Simulation summary

crystal & space group & system & theory & remark & result \\
\hline
In3AlAsSb3 & C2 & neutral Al self-interstitial (Al_i), 48 atoms per supercell, pure elements as reference & r2SCAN & doubtful & formation enthalpy 2.23 eV \\
Ni3Au2CuSn6 & P-3m1 & (10-10) surface, 7.0 Å film & r2SCAN & - & surface energy γ 0.98 J m-2 \\
LaY4Se5 (lanthanum yttrium selenide) & R-3m & - & HSE12s & - & density of states within about 0.4 eV of the Fermi energy 0.438 states/eV per atom \\
TiCu2Al intermetallic & Fm-3m & As substitutional on Al (As_Al), on 1 of 8 sublattice sites & r2SCAN & - & substitution energy 1.56 eV \\